With DFT-HSE06, we obtain for a Mg–Mg defect pair (Mg$_{\mathrm{Si}}$–Mg$_{\mathrm{Si}}$) in 4H-SiC (lowest-energy structure taken separately for each charge) (remark: the spin is unsure; not checked against measurements) a lowest principal value of the elastic dipole (positive if it expands the crystal) (charge -1, Fermi level at the valence band top) of 18.0 eV, a middle principal value of the elastic dipole (positive if it expands the crystal) (charge -1, Fermi level at the valence band top) of 21.7 eV and a highest principal value of the elastic dipole (positive if it expands the crystal) (charge -1, Fermi level at the valence band top) of 26.8 eV.

Calculations on C on O's site next to a vacancy of O in wurtzite BeO (P63mc) (in the lowest form on its migration path) with DFT-PBEsol (remark: a rival form or path lies close; not checked against measurements) yield a lowest principal value of the elastic dipole (positive if it expands the crystal) (charge -2, Fermi level at the valence band top) of -0.6 eV, a middle principal value of the elastic dipole (positive if it expands the crystal) (charge -2, Fermi level at the valence band top) of 13.5 eV and a highest principal value of the elastic dipole (positive if it expands the crystal) (charge -2, Fermi level at the valence band top) of 16.0 eV.

With DFT-HSE06, we obtain for a C–Zn defect pair (C$_{\mathrm{Si}}$–Zn$_{\mathrm{Si}}$) in Si (lowest-energy structure taken separately for each charge) (remark: the spin is unsure) a lowest principal value of the elastic dipole (positive if it expands the crystal) (charge 0) of -16.3 eV, a middle principal value of the elastic dipole (positive if it expands the crystal) (charge 0) of -16.3 eV and a highest principal value of the elastic dipole (positive if it expands the crystal) (charge 0) of -4.9 eV.

Calculations on Al-site Sc (Sc$_{\mathrm{Al}}$) in alpha-Al$_{2}$O$_{3}$ (No. 167) (lowest-energy structure taken separately for each charge) with HSEsol (remark: the supercell may bias an open shell's anisotropy; not checked against measurements) yield a lowest principal value of the elastic dipole (positive if it expands the crystal) (charge -1, Fermi level at the valence band top) of 7.6 eV, a middle principal value of the elastic dipole (positive if it expands the crystal) (charge -1, Fermi level at the valence band top) of 21.3 eV and a highest principal value of the elastic dipole (positive if it expands the crystal) (charge -1, Fermi level at the valence band top) of 22.8 eV.

With DFT-r2SCAN, we obtain for a Ca–Zr defect pair (Ca$_{\mathrm{Y}}$–Zr$_{\mathrm{Y}}$) in cubic Y$_{2}$O$_{3}$ (lowest-energy structure taken separately for each charge) (remark: the supercell may bias an open shell's anisotropy; not checked against measurements) a lowest principal value of the elastic dipole (positive if it expands the crystal) (charge -1, Fermi level at the valence band top) of -4.4 eV, a middle principal value of the elastic dipole (positive if it expands the crystal) (charge -1, Fermi level at the valence band top) of -3.0 eV and a highest principal value of the elastic dipole (positive if it expands the crystal) (charge -1, Fermi level at the valence band top) of 0.1 eV.

Calculations on a Mn–H defect pair (Mn$_{\mathrm{Ga}}$–H$_{\mathrm{i}}$) in gallium nitride (GaN) (lowest-energy structure taken separately for each charge) with DFT-r2SCAN (remark: not checked against measurements) yield a lowest principal value of the elastic dipole (positive if it expands the crystal) (charge 0) of 10.8 eV, a middle principal value of the elastic dipole (positive if it expands the crystal) (charge 0) of 10.8 eV and a highest principal value of the elastic dipole (positive if it expands the crystal) (charge 0) of 11.1 eV.

With DFT-PBEsol, we obtain for interstitial Br in anatase TiO2 (I41/amd) (in the lowest form on its migration path) (remark: not checked against measurements) a lowest principal value of the elastic dipole (positive if it expands the crystal) (charge -1, Fermi level at the valence band top) of 10.6 eV, a middle principal value of the elastic dipole (positive if it expands the crystal) (charge -1, Fermi level at the valence band top) of 23.3 eV and a highest principal value of the elastic dipole (positive if it expands the crystal) (charge -1, Fermi level at the valence band top) of 25.4 eV.

With DFT-HSE06, we obtain for Al-site Ti (Ti$_{\mathrm{Al}}$) in rhombohedral LaAlO$_{3}$ (No. 167) (lowest-energy structure taken separately for each charge) (remark: rough, as the host's stress is far from linear; the supercell may bias an open shell's anisotropy; not checked against measurements) a lowest principal value of the elastic dipole (positive if it expands the crystal) (charge 0) of 7.7 eV, a middle principal value of the elastic dipole (positive if it expands the crystal) (charge 0) of 11.9 eV and a highest principal value of the elastic dipole (positive if it expands the crystal) (charge 0) of 13.3 eV.

Calculations on an As–C defect pair (As$_{\mathrm{Ga}}$–C$_{\mathrm{As}}$) in gallium arsenide (GaAs) (lowest-energy structure taken separately for each charge) with DFT-r2SCAN yield a lowest principal value of the elastic dipole (positive if it expands the crystal) (charge 0) of -9.1 eV, a middle principal value of the elastic dipole (positive if it expands the crystal) (charge 0) of -9.1 eV and a highest principal value of the elastic dipole (positive if it expands the crystal) (charge 0) of -8.8 eV.

With DFT-HSE06, we obtain for a N–Ga defect pair (N$_{\mathrm{O}}$–Ga$_{\mathrm{i}}$) in monoclinic Ga$_{2}$O$_{3}$ (lowest-energy structure taken separately for each charge) (remark: not checked against measurements) a lowest principal value of the elastic dipole (positive if it expands the crystal) (charge 0) of 22.1 eV, a middle principal value of the elastic dipole (positive if it expands the crystal) (charge 0) of 23.3 eV and a highest principal value of the elastic dipole (positive if it expands the crystal) (charge 0) of 30.0 eV.

Calculations on a La–vacancy defect pair (La$_{\mathrm{Zr}}$–V$_{\mathrm{O}}$) in hafnium zirconium oxide (HfZrO$_{4}$) (No. 7) (chemically ordered alloy, most stable configuration at every charge state) with DD-r2SCAN (remark: not checked against measurements) yield a lowest principal value of the elastic dipole (positive if it expands the crystal) (charge -1, Fermi level at the valence band top) of 8.8 eV, a middle principal value of the elastic dipole (positive if it expands the crystal) (charge -1, Fermi level at the valence band top) of 14.9 eV and a highest principal value of the elastic dipole (positive if it expands the crystal) (charge -1, Fermi level at the valence band top) of 16.9 eV.

With DD-r2SCAN, we obtain for a Be–C defect pair (Be$_{\mathrm{B}}$–C$_{\mathrm{B}}$) in c-BN (lowest-energy structure taken separately for each charge) (remark: the pair may not be bound; not checked against measurements) a lowest principal value of the elastic dipole (positive if it expands the crystal) (charge -2, Fermi level at the valence band top) of 6.7 eV, a middle principal value of the elastic dipole (positive if it expands the crystal) (charge -2, Fermi level at the valence band top) of 14.9 eV and a highest principal value of the elastic dipole (positive if it expands the crystal) (charge -2, Fermi level at the valence band top) of 29.1 eV.

With DFT-HSE06, we obtain for a Ni interstitial (Ni$_{\mathrm{i}}$) in magnesium oxide (MgO) (lowest-energy state along the hop path) (remark: a rival form or path lies close; the supercell may bias an open shell's anisotropy; not checked against measurements) a lowest principal value of the elastic dipole (positive if it expands the crystal) (charge +2, Fermi level at the valence band top) of 22.4 eV, a middle principal value of the elastic dipole (positive if it expands the crystal) (charge +2, Fermi level at the valence band top) of 22.6 eV and a highest principal value of the elastic dipole (positive if it expands the crystal) (charge +2, Fermi level at the valence band top) of 28.6 eV.

Calculations on vanadium (V, which isn't a vacancy) on Al's site in wurtzite AlN (P63mc) (in its lowest form at each charge) with DFT-r2SCAN (remark: not checked against measurements) yield a lowest principal value of the elastic dipole (positive if it expands the crystal) (charge +2, Fermi level at the valence band top) of -3.8 eV, a middle principal value of the elastic dipole (positive if it expands the crystal) (charge +2, Fermi level at the valence band top) of -3.8 eV and a highest principal value of the elastic dipole (positive if it expands the crystal) (charge +2, Fermi level at the valence band top) of 12.1 eV.

With DFT-HSE06, we obtain for Cd-site Ti (Ti$_{\mathrm{Cd}}$) in cadmium telluride (CdTe) (lowest-energy structure taken separately for each charge) (remark: not checked against measurements) a lowest principal value of the elastic dipole (positive if it expands the crystal) (charge +1, Fermi level at the valence band top) of -0.3 eV, a middle principal value of the elastic dipole (positive if it expands the crystal) (charge +1, Fermi level at the valence band top) of -0.3 eV and a highest principal value of the elastic dipole (positive if it expands the crystal) (charge +1, Fermi level at the valence band top) of 0.3 eV.

With DD-r2SCAN, we obtain for a S–vacancy defect pair (S$_{\mathrm{P}}$–V$_{\mathrm{In}}$) in indium phosphide (InP) (lowest-energy structure taken separately for each charge) a lowest principal value of the elastic dipole (positive if it expands the crystal) (charge -1, Fermi level at the valence band top) of -9.2 eV, a middle principal value of the elastic dipole (positive if it expands the crystal) (charge -1, Fermi level at the valence band top) of -5.4 eV and a highest principal value of the elastic dipole (positive if it expands the crystal) (charge -1, Fermi level at the valence band top) of -3.8 eV.